Within r²SCAN, MgOsSe4 [#33] is found to have a modulus of rigidity of 58 GPa and a Young modulus of 145 GPa.
Within Boltzmann equation in r2SCAN, with Y's mass set to 231, O4PaY [#141] (temperature: 300, mass of: Y, mass: 231.0) is found to have an off-diagonal share of the phonon thermal conductivity at room temperature from r2SCAN Boltzmann transport with one atomic species assigned a different mass of 8.70 %, a four-phonon contribution to the total scattering rate of heat-carrying phonons at room temperature with one element's mass modified (BTE, r2SCAN) of 3.7 %, a phonon mean free path at 50% cumulative lattice thermal conductivity at room temperature (BTE, r2SCAN, one element's mass changed) of 18.0 nm, a lattice thermal conductivity along the a axis at room temperature from the Boltzmann transport equation in r2SCAN with the atomic mass of one element changed of 9.39 W m-1 K-1, a b-axis lattice thermal conductivity at room temperature (BTE, r2SCAN) with the atomic mass of one element changed of 9.39 W m-1 K-1 and a c-axis lattice thermal conductivity at room temperature from the Boltzmann transport equation in r2SCAN with the atomic mass of one element altered of 10.02 W m-1 K-1.
(NH3OH)N5·2H2O [P21/c] was studied in HSE06+D3, where its calculated band gap equals 7.40 eV.
Within r²SCAN, CuLuO2 [#131] is found to have a volume per atom of 18.7 Å3/atom.
the Bi3Sm(211) surface [#221] was studied in r2SCAN+rVV10, where its WF equals 4.04 eV.
AlBe4Cu [#216] was studied in r²SCAN, where its crystal density equals 3.69 g cm⁻³, its formation energy with respect to competing phases equals 6 meV per atom, its cohesive energy equals 3.87 eV per atom and its DOS(EF) equals 0.12 per eV per atom.
MnTi2O6 [Pnnm] was studied in r²SCAN, where its lowest optical phonon frequency at Γ equals 87 cm-1.
LiGa2Ge2 [I-42d] (pair: Ga Ge) was studied in a learned potential, in random cells that it relaxed and DFT didn't, where its MLIP ordering energy (MLIP-relaxed cells, no DFT relaxation) equals 27 meV per atom.
Si2V5W [#115] (double counting: fixed, kelvin: 600) was studied in r2SCAN+DMFT at 600 K with a fixed double counting, paramagnetic, where its PM-state E_gap (DMFT) equals 0.0 eV, its mass enhancement m*/m from DFT+DMFT equals 1.21, its γ_DMFT per f.u. equals 26.7 mJ/(mol K²), its largest long-lived local moment along one axis in paramagnetic DMFT equals 0.20 Bohr magnetons and its largest DMFT instantaneous local moment m_inst along the spin quantisation axis equals 1.82 Bohr magnetons.
Eu2FeH6 [#225] was studied in r²SCAN, where its κ-weighted median phonon MFP (r2SCAN, BTE, 300 K) equals 112.1 nm and its four-phonon contribution to the total scattering rate of heat-carrying phonons at room temperature (BTE, r2SCAN) equals 7.0 %.
the Mg11N(10-10) surface [#164] was studied in r²SCAN, where its WF equals 3.68 eV.
Within r²SCAN, Al3Mg [#166] (spin-orbit: if heavy) is found to have an ω_log (r2SCAN, with any SOC correction) of 24.1 meV, a defect-free London length λL calculated with r2SCAN, including the spin-orbit correction if any of 24 nm, an intrinsic coherence length ξ0 (r²SCAN, SOC-corrected where applicable) of 1921 nm and a λep⟨(ħω)²⟩ in r²SCAN, including any correction for spin–orbit coupling of 316 meV².
Within r²SCAN, RbBePO4 [Pna21] is found to have a hydrostatic piezoelectric strain constant of 1.2 pC/N, a minimum principal converse piezoelectric coefficient d with the field along the polar axis of -2.5 pC/N, a largest shear piezoelectric strain constant of 7.7 pC/N and a maximum thickness-shear electromechanical coupling coefficient k² of 3.1 %.
Within r²SCAN, the Cu14Si4Zn(211) surface [#122] is found to have a surface energy of 1.50 J m-2.
Within r²SCAN, rubidium tantalate [#160] is found to have a calculated lowest direct bandgap of 3.56 eV.
Within GGA-PBEsol, the (112) surface of LuNiZnGe2 [I-4m2] (no spin) is found to have a surface energy of 1.16 J m-2.
Within r2SCAN+rVV10, Ge3La2Se5Te5 [#31] is found to have a volume per atom of 28.1 Å3/atom.
Within r2SCAN+rVV10, S4Se2Si3 [#43] is found to have a magnetic moment per atom of 0.00 μB per atom.
As3SeY4 [#221] (spin-orbit: if heavy) was studied in r²SCAN, where its minimum over directions of the phonon-limited resistivity ρ at room temperature (r2SCAN, with SOC correction if any) equals 19.10 μΩ-cm, its maximum-to-minimum directional resistivity ratio from r2SCAN with any spin-orbit coupling correction equals 1.00, its phonon-limited resistivity at 77 K from the Ziman formula (r2SCAN, including any spin-orbit correction) equals 2.61 μΩ-cm, its d ln ρe-ph/dT at room temperature (r2SCAN, SOC-corrected where applicable) equals 0.367 % per K, its electron mean free time in the Drude model at room temperature equals 18.6 fs and its intraband plasma energy at the r2SCAN level equals 3.71 eV.
Within G0W0 with spin-orbit coupling, MoN4Si [#187] is found to have a calculated band gap of 1.93 eV.
Within r2SCAN+U, alpha-bismuth tetratitanate is found to have a modulus of rigidity of 68 GPa and a Young modulus of 173 GPa.
B2IrO6V [#148] (temperature: 300, grain: 50) was studied in Boltzmann equation in PET-OMat, on a structure that the potential relaxed and DFT didn't, where its mean LTC at room temperature (phonon Boltzmann equation, machine-learned force field) equals 39.08 W m-1 K-1, its κL along the highest-κL direction (BTE, MLIP, 300 K) equals 44.25 W m-1 K-1, its smallest eigenvalue of κ_lat (ML potential, phonon BTE, T = 300 K) equals 28.75 W m-1 K-1, its lattice thermal conductivity anisotropy ratio κ_max/κ_min at room temperature (BTE, machine-learned potential) equals 1.54, its directionally averaged lattice thermal conductivity κL of the isotopically pure crystal at room temperature from the phonon BTE with an ML potential equals 39.52 W m-1 K-1 and its average fractional linewidth Γ/ω at room temperature from the phonon BTE with an ML potential equals 0.52 %.
Within r²SCAN, As2CuLi [#33] (temperature: 300) is found to have a largest eigenvalue of κ_lat (r2SCAN, phonon BTE, T = 300 K) of 3.99 W m-1 K-1, an isotopically pure average lattice thermal conductivity at room temperature (r2SCAN, BTE) of 3.65 W m-1 K-1, a four-phonon contribution to the total scattering rate of heat-carrying phonons at room temperature (BTE, r2SCAN) of 7.5 %, a κ-weighted median phonon MFP (r2SCAN, BTE, 300 K) of 55.0 nm, a κL along a at room temperature (BTE, r2SCAN) of 3.30 W m-1 K-1 and a phonon thermal conductivity along b at room temperature from r²SCAN Boltzmann transport calculations of 3.61 W m-1 K-1.
Within r²SCAN, Cs2PbSi [#112] is found to have a formation energy per atom of -0.27 eV per atom.